Fe4Co2SnSi in P-4m2 by hybrid DFT (HSE06) → net spin moment 1.77 μ_B/atom
rhombohedral Ag3SnSe3 in R-3, No. 148, germanium-for-tin substitution, 1 in 4 by SOGGA (remark: doubtful: it includes the strain energy of another functional's geometry) → energy of substitution 0.72 eV
pyrochlore La2Zr2O7, carbon-for-oxygen substitution (next to 4 La), 1 in 28 by hybrid DFT (HSE06) → net magnetic moment of the simulation cell (spin only) 2 μB, largest atomic spin magnetic moment 1.304 μB
orthorhombic RhAuCu14 in Amm2, No. 38 by DFT (r2SCAN) → density of states within about 0.4 eV of the Fermi energy 0.368 states/eV per atom
rhombohedral CaPdAgZn in R3m, No. 160, (11-20) slab, 8.8 Å film by DFT-PBEsol → surface energy 1.03 J m-2
SrIn2I4 in C2/m, (100) surface, 6.1 Å film by hybrid DFT (HSE06) → IP 6.16 eV
Ca2RhN2 in I4/mmm, (001) surface, 18.4 Å film by DFT (LDA) → workfunction 2.93 eV
orthorhombic NbIr in Pmma, No. 51, tantalum-for-niobium substitution (site 1 of 2), 1 in 12 by DFT-PBEsol → density of states within about 0.4 eV of the Fermi energy 0.845 states/eV per atom